Task: estimate the DFT-PBEsol result for calcite-type iron(III) borate in R-3c, #167 (uniaxially strained by -1% along [0001]).
Answer: reciprocal of the direction-averaged inverse hole effective mass 0.866 m_0, maximum spin magnetic moment on a single atom 3.799 μB, strain energy per atom 0.601 meV atom⁻¹ and applied uniaxial stress (σ > 0 for tension) -1.868 GPa
Measurements on unstrained FeBO3 (R-3c) find an ordered moment of 4.7 μB (for Fe, 77 K).

Q: What does DFT-r2SCAN give for TiCa<sub>4</sub>N<sub>4</sub> in P-1, #2 (uniaxially strained by -1% along [001])?
A: The reciprocal of the direction-averaged inverse hole effective mass is 1.562 m_0, the strain energy per atom is 0.442 meV atom⁻¹ and the applied uniaxial stress (σ > 0 for tension) is -0.811 GPa.

Q: What does DFT-PBEsol give for LiSbS<sub>2</sub> in Pnma, #62 (P = 3 GPa) (remark: doubtful)?
A: The reciprocal of the direction-averaged inverse hole effective mass is 3.036 m_0.

Task: estimate the DFT (LDA) result for β-Si3N4 in P63/m.
Answer: reciprocal of the direction-averaged inverse hole effective mass 0.975 m_0